DFT results

| Formula | Symmetry | Method | Result |
|---|---|---|---|
| monoclinic Ga2B2N2SbAs | Cm, No. 8 | optB88-vdW | density of states within about 0.4 eV of the Fermi level 0.083 states/eV per atom |
| monoclinic Zn3ZrY2 | C2/m, No. 12 | BEEF-vdW | density of states within about 0.4 eV of the Fermi level 0.946 states/eV per atom |
| VOBr | Pmmn | DFT-LDA | density of states within about 0.4 eV of the Fermi level 0.809 states/eV per atom; spin polarisation near the Fermi level 99.90 %; largest spin moment on one atom 2.119 μB |
| orthorhombic Pd2V2Hf | Cmcm, No. 63 | BLYP | density of states within about 0.4 eV of the Fermi level 0.938 states/eV per atom |
| triclinic AgCuB2Se4 | P-1, No. 2 | GAM | density of states within about 0.4 eV of the Fermi level 0.235 states/eV per atom |
| tetragonal HfSbBi | P4/nmm, No. 129 | r2SCAN meta-GGA | density of states within about 0.4 eV of the Fermi level 0.307 states/eV per atom; highest zone-centre vibration of the computed cell 165.8 cm⁻¹ |
| MgPb2As2 | C2/m | DFT (PBEsol) | density of states within about 0.4 eV of the Fermi level 0.251 states/eV per atom; highest zone-centre vibration of the computed cell 192.8 cm⁻¹ |
| monoclinic Pd10TaHf | C2/m, No. 12 | optB86b-vdW | density of states within about 0.4 eV of the Fermi level 0.529 states/eV per atom |
| TiPdZn2 | Imm2 | WC | density of states within about 0.4 eV of the Fermi level 0.496 states/eV per atom |
| CsCl-type AlSc | - | DFT (PBEsol) | density of states within about 0.4 eV of the Fermi level 0.505 states/eV per atom; shear modulus (Hill average) 45.29 GPa; Young's modulus (Hill average) 114.7 GPa; elastic constant C11 99.36 GPa; elastic constant C12 73.11 GPa; elastic constant C44 96.77 GPa |
| Sr2GaSi | C2 | r2SCAN meta-GGA | density of states within about 0.4 eV of the Fermi level 0.419 states/eV per atom; highest zone-centre vibration of the computed cell 257.7 cm⁻¹ |
| tetragonal CoGe2 | I4/mcm, No. 140 | DFT-LDA | density of states within about 0.4 eV of the Fermi level 0.436 states/eV per atom |